Computed values

[LAK on r²SCAN geometries] amorphous gallium zinc oxide with an atomic Ga:Zn ratio of 1:5, Zn atom (bonded to 4 O at 1.92 to 2.13 Å), quenched sample no. 4, free of defects (remark: such values missed their lab check; a learned potential made the glass): C_Q (e²qQ/h) of ⁶⁷Zn = 21.2 MHz
[LAK on r²SCAN geometries] amorphous In-Zn oxide (In:Zn = 1:5), Zn atom (bonded to 4 O at 1.91 to 2.05 Å) (the higher in coupling of 2 such), defect-free, quenched sample 4 (remark: such values missed their lab check; a learned potential made the glass): C_Q (e²qQ/h) of ⁶⁷Zn = 23.6 MHz